{"formula": "Ta4C3N", "sg": "P63/mmc", "xc": "r²SCAN", "mean atomic volume [A^3/atom]": 11.0}